DFT results

C2MoSi (#160) by MS2 → D(E) averaged from about 0.2 eV below to about 0.2 eV above E_F 0.366 states/eV per atom, mean Fermi speed 3.192 10⁵ m/s
ZrAl (P4/mmm), -1.6% uniaxial strain along [001] by DFT (LDA) → D(E) averaged from about 0.2 eV below to about 0.2 eV above E_F 0.749 states/eV per atom, mean Fermi speed 4.897 10⁵ m/s, strain energy E_s 1.883 meV/atom, axial stress under uniaxial loading (tensile positive) -2.084 GPa
Ti2MoIr (Fm-3m), on the lattice of Ti2MoAl by DFT-PBEsol → D(E) averaged from about 0.2 eV below to about 0.2 eV above E_F 0.838 states/eV per atom, mean Fermi speed 3.809 10⁵ m/s
CuZnO2 (copper zinc oxide) (#156) by DFT-PBEsol → D(E) averaged from about 0.2 eV below to about 0.2 eV above E_F 0.718 states/eV per atom
awaruite (FeNi3) by DFT (r2SCAN) → D(E) averaged from about 0.2 eV below to about 0.2 eV above E_F 0.586 states/eV per atom, spin polarisation of the electronic states near the Fermi level -58.49 %, largest single-site spin moment (m_max) 3.135 Bohr magnetons; vs measured: ordered moment = 2.99 μB (Cu3Au type, for Fe, ordered state)
Ti3Co3Ge2Si (P-62m), -0.5% biaxial strain in the (0001) plane by DFT-PBEsol (remark: doubtful: the average over energy may be far from the value at the Fermi level itself, and can even change the other way) → D(E) averaged from about 0.2 eV below to about 0.2 eV above E_F 0.816 states/eV per atom
CdN2Si (#187), lattice fixed to that of HgSiN2 by optB86b-vdW → D(E) averaged from about 0.2 eV below to about 0.2 eV above E_F 0.525 states/eV per atom, mean Fermi speed 3.591 10⁵ m/s
As2BaGe (#156) by DFT-PBE (remark: doubtful) → D(E) averaged from about 0.2 eV below to about 0.2 eV above E_F 0.522 states/eV per atom
CsCl-type AgLa (Pm-3m) by DFT (r2SCAN) → D(E) averaged from about 0.2 eV below to about 0.2 eV above E_F 0.880 states/eV per atom, mean Fermi speed 5.213 10⁵ m/s
Fe-Co-Ni compound Fe2Co3Ni3 (#115) by PW91 → D(E) averaged from about 0.2 eV below to about 0.2 eV above E_F 0.772 states/eV per atom, spin polarisation of the electronic states near the Fermi level -60.86 %, largest single-site spin moment (m_max) 2.839 Bohr magnetons
NbRuN2Br2 (P-6m2) by DFT-PBEsol → D(E) averaged from about 0.2 eV below to about 0.2 eV above E_F 0.621 states/eV per atom, spin polarisation of the electronic states near the Fermi level -34.60 %, largest single-site spin moment (m_max) 2.605 Bohr magnetons
Li-Zn-Au-Sn compound LiZnAuSn (#216), at a pressure of 1.5 GPa by WC → D(E) averaged from about 0.2 eV below to about 0.2 eV above E_F 0.240 states/eV per atom, mean Fermi speed 10.55 10⁵ m/s
K2BiNbO6 (potassium bismuth niobium oxide) (#25) by DFT-PBEsol (remark: doubtful) → D(E) averaged from about 0.2 eV below to about 0.2 eV above E_F 0.147 states/eV per atom
Ti3Te4 (titanium telluride) (#12), (001) in-plane biaxial strain of +0.5% by DFT-PBE → D(E) averaged from about 0.2 eV below to about 0.2 eV above E_F 0.955 states/eV per atom, strain energy E_s 0.427 meV/atom, mean in-plane stress σ_∥ (positive = tensile) 0.560 GPa
rock-salt CoO (#225), lattice fixed to that of FeO by DFT (LDA) → D(E) averaged from about 0.2 eV below to about 0.2 eV above E_F 1.870 states/eV per atom, mean Fermi speed 1.201 10⁵ m/s, spin polarisation of the electronic states near the Fermi level -87.13 %, largest single-site spin moment (m_max) 2.508 Bohr magnetons; vs measured: unstrained CoO (rock salt, Fm-3m): ordered moment = 3.8 μB (for Co)
B2 AgMg (#221) by optB88-vdW → D(E) averaged from about 0.2 eV below to about 0.2 eV above E_F 0.278 states/eV per atom, mean Fermi speed 13.59 10⁵ m/s
Ti-Ta-Nb-Ru compound TiTa2NbRu4 (#65), at a pressure of 4 GPa by revPBE → D(E) averaged from about 0.2 eV below to about 0.2 eV above E_F 0.898 states/eV per atom
layered perovskite MoO4Sr2 (#139) by DFT (LDA) → D(E) averaged from about 0.2 eV below to about 0.2 eV above E_F 0.351 states/eV per atom
Sc2Ga (P63/mmc) by WC → D(E) averaged from about 0.2 eV below to about 0.2 eV above E_F 1.417 states/eV per atom
In-Au compound In3Au (#225), lattice fixed to that of In3Ga by DFT-PBEsol → D(E) averaged from about 0.2 eV below to about 0.2 eV above E_F 0.415 states/eV per atom
MoRuN2 (molybdenum ruthenium nitride) (#194) by LAK → D(E) averaged from about 0.2 eV below to about 0.2 eV above E_F 0.860 states/eV per atom
Cd-Mg compound CdMg7 (#187) by RPBE (remark: doubtful) → D(E) averaged from about 0.2 eV below to about 0.2 eV above E_F 0.328 states/eV per atom
GaISb (#164) by PBEsol+D3(BJ) → D(E) averaged from about 0.2 eV below to about 0.2 eV above E_F 0.396 states/eV per atom
S3SeTi2 (#156) by DFT-PBEsol (remark: doubtful) → D(E) averaged from about 0.2 eV below to about 0.2 eV above E_F 0.332 states/eV per atom
simple cubic Bi (#221) by r2SCAN+D3(BJ) → D(E) averaged from about 0.2 eV below to about 0.2 eV above E_F 0.523 states/eV per atom, mean Fermi speed 17.82 10⁵ m/s
FePtSb (iron platinum antimonide) (#189), at a pressure of 2 GPa by vdW-DF → D(E) averaged from about 0.2 eV below to about 0.2 eV above E_F 1.106 states/eV per atom, spin polarisation of the electronic states near the Fermi level -60.19 %, largest single-site spin moment (m_max) 2.664 Bohr magnetons
Au-Ag-Sn compound AuAgSn2 (#51) by AM05 → D(E) averaged from about 0.2 eV below to about 0.2 eV above E_F 0.341 states/eV per atom
Ge3SiSn4 (#8), (001) in-plane biaxial strain of +3% by DFT-PBEsol → D(E) averaged from about 0.2 eV below to about 0.2 eV above E_F 0.129 states/eV per atom, strain energy E_s 14.18 meV/atom, mean in-plane stress σ_∥ (positive = tensile) 2.683 GPa
FeB-type HfSi, uniaxial [100] strain of +2%, laterally clamped by LAK → D(E) averaged from about 0.2 eV below to about 0.2 eV above E_F 0.204 states/eV per atom
W3MoN4 (tungsten molybdenum nitride) (#25), (100) in-plane biaxial strain of -0.8% by DFT-PBE → D(E) averaged from about 0.2 eV below to about 0.2 eV above E_F 0.510 states/eV per atom, strain energy E_s 3.172 meV/atom, mean in-plane stress σ_∥ (positive = tensile) -6.143 GPa
SnZrWSe6 (P3m1), at 2 GPa by WC → D(E) averaged from about 0.2 eV below to about 0.2 eV above E_F 0.243 states/eV per atom
bcc Sb by PBE+D3(BJ) → D(E) averaged from about 0.2 eV below to about 0.2 eV above E_F 0.603 states/eV per atom, mean Fermi speed 14.64 10⁵ m/s, total energy with respect to the R-3m structure 169.3 meV/atom